We ran r2SCAN meta-GGA on the (010) surface plane of Y6CoTe2 [Amm2] and found that its specific surface energy is 0.7 J/m^2.
We ran r2SCAN meta-GGA on the (010) surface plane of CrRh6Ga5 [Cmmm] and found that its specific surface energy is 1.5 J/m^2.
We ran r2SCAN meta-GGA on the (100) surface plane of TiMo2B2 [P4/mbm] and found that its specific surface energy is 3.6 J/m^2.
When the (11-1) surface of Cu4GaAl3(SO4)8 [C2/m] is calculated with r2SCAN meta-GGA, the specific surface energy is 0.5 J/m^2.
When the (0001) surface plane of Cs3K [P63/mmc] is calculated with r²SCAN+rVV10, the specific surface energy is 0.1 J/m^2.
When the (100) surface of V4Al5 [C2/m] is calculated with r2SCAN meta-GGA, the specific surface energy is 1.8 J/m^2.
We ran r²SCAN+rVV10 on the (001) surface plane of CuSbAs2 [I-42d] and found that its specific surface energy is 0.6 J/m^2.
When the (010) surface plane of Gd2Al3 [Fdd2] is calculated with r2SCAN meta-GGA, the specific surface energy is 1.4 J/m^2.